Computed values

| formula | system | theory | remark | result |
|---|---|---|---|---|
| nickel–zinc neutral-atom pair in isolation | lowest electronic state found, relative to the separate atoms | scalar-relativistic Hartree-Fock | not checked against measurements | interaction energy (1.2 Å apart) 38.87 eV; interaction energy (1.3 Å apart) 25.58 eV; interaction energy (1.4 Å apart) 17.34 eV; interaction energy (1.5 Å apart) 11.99 eV; interaction energy (1.6 Å apart) 8.349 eV; interaction energy (1.8 Å apart) 4.452 eV |
| nitrogen–ruthenium neutral-atom pair in isolation | lowest electronic state found, relative to the separate atoms | scalar-relativistic LDA | not checked against measurements | interaction energy (1 Å apart) 24.55 eV; interaction energy (1.1 Å apart) 9.468 eV; interaction energy (1.2 Å apart) 0.870 eV; interaction energy (1.3 Å apart) -3.902 eV; interaction energy (1.4 Å apart) -6.313 eV |
| an isolated pair of neutral H and Na atoms | lowest electronic state found, relative to the separate atoms | scalar-relativistic MP2 | not checked against measurements | interaction energy (0.6 Å apart) 21.11 eV; interaction energy (0.7 Å apart) 14.42 eV; interaction energy (0.8 Å apart) 9.998 eV; interaction energy (0.9 Å apart) 6.735 eV; interaction energy (1 Å apart) 4.255 eV; interaction energy (1.1 Å apart) 2.389 eV |
| neon–zirconium neutral-atom pair in isolation | lowest electronic state found, relative to the separate atoms | scalar-relativistic r²SCAN | not checked against measurements; r2SCAN's free Zr atom has a configuration that isn't the lowest in CCSD(T) | interaction energy (2.4 Å apart) 0.195 eV; interaction energy (2.6 Å apart) 0.086 eV; interaction energy (2.8 Å apart) 0.036 eV |
| beryllium–iodine neutral-atom pair in isolation | lowest electronic state found, relative to the separate atoms | scalar-relativistic Hartree-Fock | not checked against measurements | interaction energy (0.125 Å apart) 9678.4 eV; interaction energy (0.15 Å apart) 7072.1 eV; interaction energy (0.2 Å apart) 4178.1 eV; interaction energy (0.25 Å apart) 2636.6 eV; interaction energy (0.35 Å apart) 1210.2 eV; interaction energy (0.4 Å apart) 876.3 eV |
| an isolated pair of neutral He and Rb atoms | lowest electronic state found, relative to the separate atoms | scalar-relativistic PBE0 | not checked against measurements | interaction energy (2.2 Å apart) 0.461 eV; interaction energy (2.4 Å apart) 0.268 eV; interaction energy (2.6 Å apart) 0.172 eV; interaction energy (2.8 Å apart) 0.120 eV; interaction energy (3 Å apart) 0.088 eV; interaction energy (3.25 Å apart) 0.062 eV |
| scandium–gallium neutral-atom pair in isolation | lowest electronic state found, relative to the separate atoms | scalar-relativistic LDA | not checked against measurements | interaction energy (1.8 Å apart) 1.982 eV; interaction energy (2 Å apart) -0.210 eV; interaction energy (2.2 Å apart) -1.390 eV; interaction energy (2.4 Å apart) -1.911 eV |
| xenon–lutetium neutral-atom pair in isolation | lowest electronic state found, relative to the separate atoms | scalar-relativistic CCSD(T) | not checked against measurements | interaction energy (0.4 Å apart) 8311.9 eV; interaction energy (0.8 Å apart) 750.6 eV; interaction energy (0.9 Å apart) 468.2 eV; interaction energy (1 Å apart) 305.1 eV; interaction energy (1.1 Å apart) 204.1 eV; interaction energy (1.2 Å apart) 138.4 eV |
| chromium–tungsten neutral-atom pair in isolation | lowest electronic state found, relative to the separate atoms | scalar-relativistic LDA | not checked against measurements | interaction energy (0.7 Å apart) 655.2 eV; interaction energy (0.8 Å apart) 362.9 eV; interaction energy (0.9 Å apart) 204.5 eV |
| boron–zinc neutral-atom pair in isolation | lowest electronic state found, relative to the separate atoms | scalar-relativistic PBE0 | not checked against measurements | interaction energy (0.35 Å apart) 852.0 eV; interaction energy (0.4 Å apart) 615.8 eV; interaction energy (0.45 Å apart) 451.9 eV; interaction energy (0.5 Å apart) 332.3 eV; interaction energy (0.6 Å apart) 180.2 eV; interaction energy (0.7 Å apart) 102.5 eV |
| neon–cobalt neutral-atom pair in isolation | lowest electronic state found, relative to the separate atoms | scalar-relativistic r²SCAN | not checked against measurements; r2SCAN's free Co atom has a configuration that isn't the lowest in CCSD(T) | interaction energy (1.3 Å apart) 9.721 eV; interaction energy (1.4 Å apart) 6.034 eV; interaction energy (1.5 Å apart) 3.822 eV; interaction energy (1.6 Å apart) 2.359 eV; interaction energy (1.8 Å apart) 0.940 eV; interaction energy (2 Å apart) 0.404 eV |
| an isolated pair of neutral Ca and Br atoms | lowest electronic state found, relative to the separate atoms | scalar-relativistic r²SCAN | not checked against measurements | interaction energy (1.2 Å apart) 57.92 eV; interaction energy (1.3 Å apart) 39.97 eV; interaction energy (1.4 Å apart) 27.36 eV; interaction energy (1.5 Å apart) 18.06 eV; interaction energy (1.6 Å apart) 11.35 eV; interaction energy (1.8 Å apart) 2.987 eV |
| an isolated pair of neutral Ru and Cs atoms | lowest electronic state found, relative to the separate atoms | scalar-relativistic Hartree-Fock | not checked against measurements | interaction energy (2.4 Å apart) 1.995 eV |
| bromine–iodine neutral-atom pair in isolation | lowest electronic state found, relative to the separate atoms | scalar-relativistic PBE0 | not checked against measurements | interaction energy (0.3 Å apart) 10856.3 eV; interaction energy (0.35 Å apart) 7409.6 eV; interaction energy (0.4 Å apart) 5157.1 eV; interaction energy (0.45 Å apart) 3644.9 eV; interaction energy (0.5 Å apart) 2664.8 eV; interaction energy (0.6 Å apart) 1533.4 eV |
| titanium–cadmium neutral-atom pair in isolation | lowest electronic state found, relative to the separate atoms | scalar-relativistic CCSD(T) | not checked against measurements | interaction energy (0.7 Å apart) 575.7 eV; interaction energy (0.8 Å apart) 343.0 eV; interaction energy (0.9 Å apart) 214.9 eV; interaction energy (1 Å apart) 139.6 eV; interaction energy (1.1 Å apart) 92.76 eV; interaction energy (1.2 Å apart) 62.52 eV |
| gallium–xenon neutral-atom pair in isolation | lowest electronic state found, relative to the separate atoms | scalar-relativistic CCSD(T) | not checked against measurements | interaction energy (1.3 Å apart) 57.77 eV; interaction energy (1.4 Å apart) 40.35 eV; interaction energy (1.5 Å apart) 28.41 eV; interaction energy (1.6 Å apart) 20.11 eV; interaction energy (1.8 Å apart) 10.24 eV; interaction energy (2 Å apart) 5.313 eV |
| cobalt–selenium neutral-atom pair in isolation | lowest electronic state found, relative to the separate atoms | scalar-relativistic ωB97M-V | not checked against measurements | interaction energy (0.25 Å apart) 9478.7 eV; interaction energy (0.3 Å apart) 6224.6 eV; interaction energy (0.35 Å apart) 4190.3 eV; interaction energy (0.4 Å apart) 2838.1 eV; interaction energy (0.45 Å apart) 1993.7 eV; interaction energy (0.5 Å apart) 1450.0 eV |
| helium–rhodium neutral-atom pair in isolation | lowest electronic state found, relative to the separate atoms | scalar-relativistic r²SCAN | not checked against measurements | interaction energy (0.07 Å apart) 10565.1 eV; interaction energy (0.1 Å apart) 6144.3 eV; interaction energy (0.125 Å apart) 4239.5 eV; interaction energy (0.15 Å apart) 3070.5 eV; interaction energy (0.2 Å apart) 1800.0 eV; interaction energy (0.25 Å apart) 1169.6 eV |
| chlorine–technetium neutral-atom pair in isolation | lowest electronic state found, relative to the separate atoms | scalar-relativistic CCSD(T) | not checked against measurements | interaction energy (0.7 Å apart) 470.8 eV; interaction energy (0.8 Å apart) 293.5 eV; interaction energy (0.9 Å apart) 179.6 eV; interaction energy (1 Å apart) 110.7 eV; interaction energy (1.1 Å apart) 70.14 eV; interaction energy (1.2 Å apart) 44.12 eV |
| technetium–cesium neutral-atom pair in isolation | lowest electronic state found, relative to the separate atoms | scalar-relativistic r²SCAN | not checked against measurements; r2SCAN's free Tc atom has a configuration that isn't the lowest in CCSD(T) | interaction energy (1.8 Å apart) 8.594 eV; interaction energy (2 Å apart) 3.034 eV; interaction energy (2.2 Å apart) 1.056 eV; interaction energy (2.4 Å apart) -0.002 eV; interaction energy (2.6 Å apart) -0.312 eV |
| neon–xenon neutral-atom pair in isolation | lowest electronic state found, relative to the separate atoms | scalar-relativistic Hartree-Fock | the same calculation in r2SCAN missed its lab check on noble gases' repulsion below 80 eV | interaction energy (3 Å apart) 0.137 eV; interaction energy (3.25 Å apart) 0.058 eV |
| an isolated pair of neutral He and Mo atoms | lowest electronic state found, relative to the separate atoms | scalar-relativistic PBE0 | not checked against measurements | interaction energy (0.3 Å apart) 763.1 eV; interaction energy (0.35 Å apart) 544.6 eV; interaction energy (0.4 Å apart) 393.8 eV; interaction energy (0.45 Å apart) 287.7 eV; interaction energy (0.5 Å apart) 212.8 eV; interaction energy (0.6 Å apart) 121.6 eV |
| an isolated pair of neutral Ge and Os atoms | lowest electronic state found, relative to the separate atoms | scalar-relativistic LDA | not checked against measurements | interaction energy (0.35 Å apart) 8367.5 eV; interaction energy (0.4 Å apart) 5692.5 eV; interaction energy (0.45 Å apart) 4005.8 eV; interaction energy (0.5 Å apart) 2874.8 eV; interaction energy (0.6 Å apart) 1501.6 eV; interaction energy (0.7 Å apart) 822.2 eV |
| iron–copper neutral-atom pair in isolation | lowest electronic state found, relative to the separate atoms | scalar-relativistic ωB97M-V | not checked against measurements | interaction energy (0.25 Å apart) 8049.8 eV; interaction energy (0.3 Å apart) 5206.3 eV; interaction energy (0.35 Å apart) 3556.4 eV; interaction energy (0.4 Å apart) 2483.6 eV; interaction energy (0.45 Å apart) 1700.4 eV; interaction energy (0.5 Å apart) 1187.2 eV |